DFT results

Formula  System  Method  Remark  Nearest-neighbour W–Te distance, charge state +4 [Å]  Nearest-neighbour W–As distance, charge state +1 [Å]  Nearest-neighbour W–As distance, charge state 0 [Å]
monoclinic As2Te3  interstitial tungsten  r2SCAN+rVV10  this charge state isn't settled  2.52  2.54  2.50